DFT results

| Formula | Method | Remark | Result |
|---|---|---|---|
| rhombohedral InSe(0001)/MgO2H2(0001) junction | r2SCAN+rVV10 | - | work of separation 0.21 J/m²; shortest distance across 2.49 Å; interface dipole 0.20 eV |
| Zr2Co/3C-SiC(001) interface | r²SCAN | - | interface energy 1.03 J/m² |
| amorphous Ge0.8Ta0.2O2.1 on 4H-SiC | r2SCAN with hybrid band edges | a learned potential made the glass; this method failed a lab check: barrier for electrons | electron barrier 0.464 eV |
| I4mm Pb2ZrTiO6(110) [perovskite (100)] on Fd-3m ZnGa2O4(100) | r2SCAN+rVV10 | - | work of separation 2.20 J/m²; shortest distance across 1.86 Å; interface dipole -1.94 eV |
| VN(100)/cubic GaN(100) junction | r2SCAN+rVV10 | - | shortest distance across 1.69 Å; interface dipole -3.57 eV |
| NiSi3P4(102) deposited on tetragonal GeO2(100) | r2SCAN+rVV10 with HSE06 band edges | - | valence offset (film less substrate) 3.51 eV; conduction offset (film less substrate) 0.67 eV |
| crystalline Nb3Al/a-Al2O3 interface | r2SCAN with HSE06 band edges | a learned potential made the glass; doubtful | hole barrier 4.551 eV |
| Sb(0001)/Hf-terminated aluminium diboride-type HfB2(0001) stack | r2SCAN+rVV10 | - | work of separation 2.00 J/m²; contact angle 0 degrees; spacing 2.43 Å |
| ZnSnP2(110) deposited on ScPdSb(110) | r2SCAN+rVV10 with HSE06 band edges | - | valence offset (film less substrate) -0.69 eV; conduction offset (film less substrate) 0.63 eV |
| CoSi2(111)/Ta3B2(100) junction | r2SCAN+rVV10 | - | work of separation 4.75 J/m²; shortest distance across 2.01 Å; contact potential 1.64 eV |
| LaSn3/GaN(000-1) interface | r2SCAN with HSE06 band edges | this method failed its lab check | electron barrier 1.26 eV; hole barrier 1.89 eV |
| Cu3Mo/a-ZrO2 interface | r²SCAN | a learned potential made the glass | work function of the parted electrode 4.175 eV; unrelaxed work of separation 1.523 J/m² |
| Mg(0001)/X1 oxyorthosilicate-type La2SiO5(−101) stack | r2SCAN+rVV10 | this method failed its lab check | work of separation 0.77 J/m²; work of adhesion (at most twice the metal's surface energy) 0.77 J/m²; contact angle 80 degrees |
| Be impurity in Ni at T = 500 K | r²SCAN | - | free energy of segregation to grain boundaries -0.383 eV; segregation energy at the deepest site -0.527 eV; volume added per dissolved atom -2.739 Å³ |
| AlAs1−xSbx (x = 0.3125)/AlAs heterojunction, coherently strained to (001)-oriented AlAs0.6875Sb0.3125 | HSE06 + spin-orbit coupling | - | electron barrier from the first layer into the second -0.192 eV; hole barrier from the first layer into the second 0.334 eV; calculated first layer's gap 1.599 eV; calculated second layer's gap 1.741 eV |
| V(110)/anti-anatase-type Mo2N(001) stack | r2SCAN+rVV10 | - | spacing 1.85 Å |
| GaAs/Al0.9375Ga0.0625As0.75P0.25 heterojunction, coherently strained to (001)-oriented GaAs | HSE06 + spin-orbit coupling | - | electron barrier from the first layer into the second 0.002 eV; hole barrier from the first layer into the second 0.630 eV; calculated first layer's gap 1.304 eV; calculated second layer's gap 1.936 eV |
| P63/mmc MnBi(10-10) on Fm-3m CrN(100) | r2SCAN+rVV10 | this method failed a lab check: work of separation | work of separation 0.70 J/m² |
| TiPt3/InP(001) interface | r²SCAN | - | interface energy 0.68 J/m² |
| TiN(001)/Si3N4(10−10) (β-silicon nitride type) stack | r2SCAN+rVV10 | - | spacing 2.13 Å |
| Sr3BiN(110)/Lu2O3(110) junction | r2SCAN+rVV10 | - | work of separation 0.95 J/m²; shortest distance across 2.39 Å; interface dipole 0.08 eV |
| SnO(001) with a Hf3Ge(100) overlayer | r2SCAN+rVV10 with HSE06 band edges | this method failed a lab check: a barrier's change between two metals on one substrate | electron barrier -0.18 eV; hole barrier 0.42 eV |
| R32 Ni3Se2(10-11) on P42/mnm FeGa3(001) | r2SCAN+rVV10 | this method failed a lab check: work of separation | work of separation 1.96 J/m² |
| P4/nmm LaOF(100) on Fm-3m Ni(110) | r2SCAN+rVV10 | this method missed its lab check | electronic permittivity of the film along the normal 3.55 |
| Al0.625Ga0.375As0.125Sb0.875/AlxGa1−xSb (x = 0.5) heterojunction, coherently strained to (110)-oriented AlAs0.1875Sb0.8125 | HSE06 + spin-orbit coupling | - | electron barrier from the first layer into the second -0.079 eV; hole barrier from the first layer into the second -0.159 eV; calculated first layer's gap 1.334 eV; calculated second layer's gap 1.095 eV |
| crystalline PtV/a-Al2O3 interface | r2SCAN with HSE06 band edges | a learned potential made the glass; doubtful | hole barrier 3.868 eV |
| P-6m2 LiPd(0001) on C2/m CoGe(100) | r2SCAN+rVV10 | - | work of separation 2.76 J/m²; shortest distance across 2.47 Å; contact potential 0.53 eV |
| TaS2(0001)/ZnSb(001) junction | r2SCAN+rVV10 | - | shortest distance across 2.33 Å; interface dipole 1.68 eV |
| NiSi/Si(110) interface, with interfacial C | r²SCAN | - | interface energy 1.39 J/m² |
| HoHg(100)/Bi2S3(100) junction | r2SCAN+rVV10 | - | shortest distance across 2.67 Å; interface dipole 0.08 eV |
| TaBO4(110) deposited on BaO(100) | r2SCAN+rVV10 with HSE06 band edges | - | valence offset (film less substrate) -3.92 eV; conduction offset (film less substrate) -1.86 eV |
| Er(0001)/AgInSe2(101) junction | r2SCAN+rVV10 | - | shortest distance across 2.71 Å; interface dipole -1.42 eV |